DFT results

formula, space group, theory, result
CsFeLuS₃, "Cmcm, #63", r2SCAN+rVV10, hole effective mass along the a axis 0.64 m_0; hole effective mass along [001] 0.74 m_0
C₈H₉Cl₂NO₄, "P1̄, #2", r2SCAN+rVV10, mh* (16° from a) 8.0 m_0; hole mass 16° off [11̄1] 9.6 m_0; hole mass 7° off [011] 17 m_0
C₁₈H₇F₅, "C2/c, #15", r2SCAN+rVV10, hole effective mass at 9° from the c axis 23 m_0
LiNa₂Sc₃Se₆, "C2/m, #12", r2SCAN, "b-axis hole mass mh,b 0.41 m_0; hole effective mass along the a axis 0.42 m_0; mh* (⊥ ab plane) 4.1 m_0"
F₆HgK₂Rb, "P2₁/c, #14", r2SCAN, "b-axis hole mass mh,b 35 m_0"
GdH₆Ir, "R3̄m, #166", r2SCAN, hole effective mass in the ab plane 0.49 m_0; hole effective mass along [001] 0.38 m_0
Cl₄CsCuTl, "P2₁/m, #11", r2SCAN+rVV10, "b-axis hole mass mh,b 3.5 m_0; mh* (2° from a) 9.1 m_0; effective hole mass along a direction tilted 2° from the normal to the a–b plane 18 m_0"
Gd₄O₄Se₃, "Amm2, #38", r2SCAN, "b-axis hole mass mh,b 0.41 m_0; hole effective mass along the a axis 0.62 m_0; hole effective mass along [001] 3.6 m_0"
AgCl₈K₂Np, "P2/m, #10", r2SCAN+rVV10, "b-axis hole mass mh,b 5.2 m_0; mh* (19° from a) 15 m_0; effective hole mass along a direction tilted 19° from the normal to the a–b plane 22 m_0"
BiCr₂GaS₆, "P2₁/m, #11", r2SCAN, "mh* (10° from a) 1.3 m_0; b-axis hole mass mh,b 1.5 m_0; effective hole mass along a direction tilted 10° from the normal to the a–b plane 4.7 m_0"
Cs2HgSn3S8, P212121, r2SCAN+rVV10, "b-axis hole mass mh,b 5.3 m_0; hole effective mass along [001] 6.6 m_0; hole effective mass along the a axis 8.7 m_0"
CsO₆PoSb, "Imma, #74", r2SCAN, "hole effective mass along the a axis 1.8 m_0; hole effective mass along [001] 3.5 m_0; b-axis hole mass mh,b 6.1 m_0"